Q: What does DFT (PBEsol) give for zirconium tantalum antimonide (Zr2TaSb) (space group No. 123)?
A: The formation energy per atom is -0.38 eV/atom.

Task: estimate the r2SCAN+rVV10 result for ordered Hf2CrZn0.5Cd0.5 (space group No. 47) (1 + 1 superlattice).
Answer: electronic DOS in a window of about ±0.4 eV centered on the Fermi energy 0.936 states/eV per atom

Q: What does DFT (PBEsol) give for cesium lutetium scandium telluride (Cs2LuScTe4) (space group No. 166) (2 + 2 superlattice)?
A: The electron effective mass is 0.64 mₑ.

Q: What does DFT (PBEsol) give for BaCaZrPbO6 (space group Cm) (1 + 1 superlattice)?
A: The formation energy per atom is -2.57 eV/atom.

Task: estimate the DFT (PBEsol) result for LuScNAs (space group P21/m) (2 + 2 superlattice).
Answer: electronic DOS in a window of about ±0.4 eV centered on the Fermi energy 0.303 states/eV per atom

Q: What does HSE06 hybrid DFT give for L12 PbPt3 (space group No. 221)?
A: The electronic DOS in a window of about ±0.4 eV centered on the Fermi energy is 0.221 states/eV per atom.

Task: estimate the BEEF-vdW result for ZrV2Mn (space group P4/mmm).
Answer: electronic DOS in a window of about ±0.4 eV centered on the Fermi energy 1.121 states/eV per atom

Q: What does HSE06 hybrid DFT give for ReWTe4 (space group P-3m1) (2 + 2 superlattice)?
A: The net spin moment is 0.17 μ_B/atom.

Task: estimate the BLYP result for magnesium yttrium carbide (MgY3C) (space group No. 221) (remark: doubtful: it includes the strain energy of another functional's geometry).
Answer: formation energy per atom -0.32 eV/atom

Task: estimate the r2SCAN meta-GGA result for ClIO4PbSb2Sn (space group No. 8) (2 + 2 superlattice).
Answer: hole effective mass (harmonic mean over directions) 1.099 mₑ

Q: What does SevenNet-0 (machine-learned potential) give for ordered Cr2FeAl0.5Ga0.5 (space group No. 59) (2 + 2 superlattice)?
A: The bulk modulus B0 is 211 GPa.

Task: estimate the PET-OMat-S (machine-learned potential) result for InAl2GaAsPSb2 (space group P1) (1 + 1 superlattice).
Answer: aggregate shear-wave velocity VS 2.624 km/s and Debye temperature ΘD from the average sound velocity 288.8 K

Task: estimate the rev-vdW-DF2 result for PtSSe3Sn (space group No. 8).
Answer: formation energy per atom -0.42 eV/atom

Task: estimate the r2SCAN meta-GGA result for ordered Ba0.5Ca0.5Se0.25S0.25Te0.5 (space group No. 6) (1 + 1 superlattice).
Answer: formation energy per atom -2.15 eV/atom

Q: What does r2SCAN meta-GGA give for the Ta-V-Ni compound TaVNi6 (space group No. 25) (1 + 1 superlattice)?
A: The density is 10.56 g cm⁻³, the avg. NN distance rNN is 2.460 Å, the unit cell dimension a is 4.140 Å, the unit-cell edge length b is 5.013 Å, the length of lattice vector c is 4.427 Å and the average distance from Ta to its 12 nearest neighbors is 2.557 Å.

Task: estimate the DFT (PBEsol) result for ordered Zn0.5Hg0.5AsP (space group No. 160) (1 + 1 superlattice).
Answer: density 6.895 g cm⁻³, avg. NN distance rNN 2.550 Å, unit cell dimension a 3.470 Å, length of lattice vector c 33.11 Å, average distance from Hg to its 12 nearest neighbors 3.259 Å and average distance from Zn to its 12 nearest neighbors 3.086 Å

Q: What does PET-OMat-S (machine-learned potential) give for Sc6Ru4FeCo (space group Pmma) (2 + 2 superlattice)?
A: The formation energy per atom is -0.40 eV/atom.

Experiment gives Ga0.5In0.5As (alloy, F-43m) a band gap of 0.72 eV (polycrystal, 300 K, direct, n = 5e16 to 2.5e18 cm-3, photoconductivity).
Task: estimate the r2SCAN meta-GGA result for CuPt-ordered InGaAs2 (space group R3m) (remark: doubtful: the gap is so narrow that the bands may be crossed or inverted).
Answer: calculated band-gap energy 0.11 eV

Task: estimate the HSE06 hybrid DFT result for AlCo2FeGaHfIr2 (space group No. 115) (1 + 1 superlattice).
Answer: electronic DOS in a window of about ±0.4 eV centered on the Fermi energy 0.146 states/eV per atom, spin polarization around the Fermi energy 89.02 % and largest atomic spin magnetic moment 3.443 μB

Q: What does HSE06 hybrid DFT give for MgTaPtAu (space group P4mm) (1 + 1 superlattice)?
A: The calculated band-gap energy is 0.00 eV.

Q: What does DFT (PBEsol) give for the V-Cr-W compound VCrW6 (space group No. 47) (1 + 1 superlattice)?
A: The electronic DOS in a window of about ±0.4 eV centered on the Fermi energy is 0.498 states/eV per atom.

Task: estimate the r2SCAN meta-GGA result for BCRu2 (space group No. 187) (4 + 4 superlattice).
Answer: volume per atom 10.0 Å³/atom

Task: estimate the HSE06 hybrid DFT result for cobalt nickel silicide (CoNiSi2) (space group No. 11) (2 + 2 superlattice).
Answer: calculated band-gap energy 0.00 eV

Q: What does DFT (PBEsol) give for F2OTa (space group No. 123)?
A: The volume per atom is 15.9 Å³/atom.

Task: estimate the DFT-LDA result for the Ni-Cu-Au compound Ni6CuAu (space group No. 13) (2 + 2 superlattice).
Answer: electronic DOS in a window of about ±0.4 eV centered on the Fermi energy 1.468 states/eV per atom and spin polarization around the Fermi energy -51.17 %

Task: estimate the r2SCAN meta-GGA result for As2CCsK (space group No. 8) (3 + 3 superlattice) (remark: doubtful).
Answer: electron effective mass 1.31 mₑ

Q: What does PET-MAD-S 1.6 (machine-learned potential) give for ZrTiSi (space group Pma2) (2 + 2 superlattice)?
A: The volume per atom is 17.8 Å³/atom.

Q: What does r2SCAN meta-GGA give for the Zn-Ga-Mg compound Zn2GaMg (space group No. 12)?
A: The calculated band-gap energy is 0.00 eV.

Q: What does DFT (PBEsol) give for CdHgSe2 (space group R-3m)?
A: The formation energy per atom is -0.28 eV/atom.

Q: What does r2SCAN+rVV10 give for a sheet of BSe?
A: The formation energy per atom is -0.17 eV/atom.

Q: What does DFT (PBEsol) give for Cd3SSeTe4Zn3 (space group No. 1) (2 + 2 superlattice)?
A: The formation energy per atom is -0.43 eV/atom.

Task: estimate the MACE-MPA-0 (machine-learned potential) result for LaNbVSi2C (space group P4/mmm) (1 + 1 superlattice).
Answer: volume per atom 16.7 Å³/atom